Computed values

r2SCAN run on GaAu₄Hf (space group Cmmm) finished: states at Fermi level with spin-orbit coupling = 0.21 per eV per atom
r2SCAN run on Fe₄TaZr₅ (space group P4/mmm) finished: states at Fermi level with spin-orbit coupling = 0.67 per eV per atom, cohesive energy with spin-orbit coupling = 5.37 eV/atom